Calculated properties

Q: What does r2SCAN give for AuNiBi2 (space group P-3m1)?
A: The lattice constant a is 4.359 Å and the c-axis lattice parameter is 5.456 Å.

Task: estimate the r2SCAN result for In-site Hg in MgSc2In (space group P4/mmm) (sublattice concentration 1/8).
Answer: lattice constant a 4.581 Å, c-axis lattice parameter 4.255 Å, average of the 12 shortest interatomic distances from the doping site 3.142 Å and volume change per atom -0.529 %

Task: estimate the HSE06 result for Li-site Hg in Li2O (space group Fm-3m) (sublattice concentration 1/32).
Answer: lattice constant a 4.665 Å, average of the 4 shortest interatomic distances from the doping site 2.346 Å and volume change per atom 6.594 %

Q: What does r2SCAN give for Ir substituting for Ru (site 2 of 3) in La2Ru3CoGa4 (space group C222) (1 in 9)?
A: The lattice constant a is 6.197 Å, the lattice parameter b is 6.203 Å, the c-axis lattice parameter is 9.587 Å, the average of the 4 shortest interatomic distances from the doping site is 2.482 Å and the volume change per atom is 0.056 %.

Q: What does r2SCAN+D3(BJ) give for Ti substituting for Bi in rhombohedral Bi2Se3 (space group R-3m) (1 in 14)?
A: The lattice constant a is 4.119 Å, the c-axis lattice parameter is 29.22 Å, the average of the 6 shortest interatomic distances from the doping site is 2.674 Å and the volume change per atom is -1.736 %.

Q: What does r2SCAN give for Cu-site Si in stannite Cu2CdSnS4 (sublattice concentration 1/8)?
A: The lattice constant a is 5.570 Å, the c-axis lattice parameter is 11.35 Å, the average of the 4 shortest interatomic distances from the doping site is 2.142 Å and the volume change per atom is 3.525 %.

Q: What does r2SCAN give for Hf-site Ti in HfMoGa6 (space group P4/mmm) (sublattice concentration 1/4)?
A: The lattice constant a is 3.787 Å, the c-axis lattice parameter is 8.708 Å, the average of the 12 shortest interatomic distances from the doping site is 2.806 Å and the volume change per atom is -1.035 %.

Q: What does r2SCAN give for Fe substituting for Ni in Ni2As (space group Fm-3m) (1 in 16)?
A: The lattice constant a is 5.429 Å, the average of the 4 shortest interatomic distances from the doping site is 2.341 Å and the volume change per atom is 0.473 %.

Q: What does PBEsol give for Pt substituting for Mn in MnCo2Ge (space group Fm-3m) (1 in 8)?
A: The lattice constant a is 5.684 Å, the average of the 8 shortest interatomic distances from the doping site is 2.489 Å and the volume change per atom is 1.667 %.

Q: What does PBEsol give for Co-site Au in Fe4CoAl5 (space group P4/mmm) (sublattice concentration 1/4)?
A: The lattice constant a is 2.862 Å, the c-axis lattice parameter is 14.23 Å, the average of the 8 shortest interatomic distances from the doping site is 2.598 Å and the volume change per atom is 1.738 %.

Q: What does PBEsol give for YCu2O4 (space group I4_1/a)?
A: The lattice constant a is 5.609 Å and the c-axis lattice parameter is 9.524 Å.

Task: estimate the r2SCAN result for Ti-site Ag in β-Ti3Au (space group Pm-3n) (sublattice concentration 1/24).
Answer: lattice constant a 5.089 Å, average of the 14 shortest interatomic distances from the doping site 2.973 Å and volume change per atom 0.298 %

Task: estimate the r2SCAN result for Sc5BiTe4 (space group C2/m).
Answer: lattice constant a 7.232 Å, lattice parameter b 20.90 Å and c-axis lattice parameter 4.181 Å

Q: What does r2SCAN give for Cu-site Hf in Heusler TiCu2Al (sublattice concentration 1/16)?
A: The lattice constant a is 6.042 Å, the average of the 8 shortest interatomic distances from the doping site is 2.720 Å and the volume change per atom is 3.099 %.

Task: estimate the r2SCAN result for Ir-site Ru in Ba3Ir4Ge4 (space group I-42m) (sublattice concentration 1/12).
Answer: lattice constant a 7.865 Å, c-axis lattice parameter 7.866 Å, average of the 7 shortest interatomic distances from the doping site 2.682 Å and volume change per atom 0.015 %

Q: What does r2SCAN give for Na-site Pb (site 2 of 2) in Na2CdTiO4 (space group I-4) (dopant: Pb, 25%)?
A: The lattice constant a is 5.228 Å, the c-axis lattice parameter is 9.285 Å, the average of the 4 shortest interatomic distances from the doping site is 2.487 Å and the volume change per atom is 5.904 %.

Task: estimate the r2SCAN result for P substituting for Te (site 1 of 3) in La2SbTe3 (space group P4/nmm) (16.7% P).
Answer: lattice constant a 4.378 Å, c-axis lattice parameter 19.22 Å and volume change per atom -3.975 %

Task: estimate the PBEsol result for Al7As4Sb3 (space group Imm2).
Answer: lattice constant a 4.161 Å, lattice parameter b 29.14 Å and c-axis lattice parameter 5.864 Å

Q: What does r2SCAN give for Y6As2PS3 (space group P-1)?
A: The lattice constant a is 4.004 Å, the lattice parameter b is 7.999 Å and the c-axis lattice parameter is 8.937 Å.

Task: estimate the r2SCAN result for V7Ir (space group I4/mmm).
Answer: lattice constant a 4.209 Å and c-axis lattice parameter 11.92 Å

Q: What does r2SCAN give for SrMg2Ag2Sn2 (space group R-3m)?
A: The lattice constant a is 4.734 Å, the c-axis lattice parameter is 26.38 Å, the calculated density is 5.736 g/cm3, the average nearest-neighbor distance is 2.918 Å and the separation of the closest pair of atoms is 2.811 Å.

Q: What does r2SCAN give for Al-site Si in ordered In0.6Al0.4P (space group C2/m) (sublattice concentration 1/6) (remark: doubtful: the cells may differ in a second way, such as a distortion that only some of them made, so their differences needn't come from the stated change)?
A: The lattice constant a is 12.60 Å, the lattice parameter b is 3.739 Å, the c-axis lattice parameter is 9.470 Å, the average of the 6 shortest interatomic distances from the doping site is 2.640 Å and the volume change per atom is 3.243 %.

Q: What does r2SCAN give for Ni-site Pt in Zr4NiP (space group P4/mcc) (dopant: Pt, 25%)?
A: The lattice constant a is 6.478 Å, the c-axis lattice parameter is 5.369 Å, the average of the 10 shortest interatomic distances from the doping site is 2.790 Å and the volume change per atom is 1.222 %.

Task: estimate the PBEsol result for Au substituting for Zn (site 2 of 2) in Mg4Zn3O7 (space group R-3m) (11.1% Au).
Answer: lattice constant a 3.009 Å, c-axis lattice parameter 52.14 Å, average of the 6 shortest interatomic distances from the doping site 2.340 Å and volume change per atom 2.342 %